Simulation summary

At the DFT (LDA) level, rock-salt ZrC (space group Fm-3m) shows a density of states within about 0.2 eV of the Fermi level of 0.153 states/eV per atom and a mean Fermi velocity of 5.549 10⁵ m/s.
At the DFT-PBE level, SrCaNCl (space group R3m, no. 160) shows a shear modulus (Hill average) of 32.00 GPa, a Young's modulus (Hill average) of 79.72 GPa, an elastic constant C11 of 104.3 GPa, an elastic constant C12 of 33.23 GPa and an elastic constant C13 of 25.21 GPa.
According to WC, rutile VO2 (space group P42/mnm) has a magnetic moment of 0.33 μB per atom.
According to DFT-PBE, CdHg$_4$STe$_4$ (space group Imm2, no. 44) has a computed band gap of 0.00 eV.
At the DFT-PBE level, alpha-Zr (space group P6$_3$/mmc, no. 194) (uniaxial ε_[11$\bar{2}$0] = +2%, ε$_⊥$ = 0) shows a density of states within about 0.2 eV of the Fermi level of 1.046 states/eV per atom, a mean Fermi velocity of 3.205 10⁵ m/s, an energy relative to the unstrained cell of 3.807 meV/atom and a uniaxial stress, positive in tension of 2.670 GPa.
According to PET-OMat-S (machine-learned potential), calcium titanium chloride (CaTiCl$_5$) (space group C2/c, no. 15) has a volume of 27.4 Å³ per atom.
According to PBE+D3(BJ), a 2D form of InGaSSe (isotropic in-plane strain of +3%) (remark: doubtful) has an electron affinity of 4.88 eV.
At the DFT-PBE level, ScGeSbTe$_4$ (space group Cmme, no. 67) shows a longest distance from Sc to its first shell of neighbours of 2.980 Å.
At the DFT-HSE06 level, a 2D form of molybdenum telluride (MoTe$_2$) (isotropic in-plane strain of +1%) shows a computed smallest direct gap of 1.458 eV.
According to DFT-PBE, Sr2AlTaO6 (space group P4/mmm) (+0.5% uniaxial strain along [100]) has a computed smallest direct gap of 1.695 eV.
At the DFT-PBEsol level, RuCoSi$_2$Sb$_2$ (space group R3m, no. 160) (+1% (0001) biaxial strain) shows a volume of 17.2 Å³ per atom.
At the PET-OMAD-S (machine-learned potential) level, ordered Ge$_{1.5}$Si$_{1.5}$N$_4$ (space group P$\bar{6}$, no. 174) (+1% (0001) biaxial strain) shows a volume of 11.6 Å³ per atom.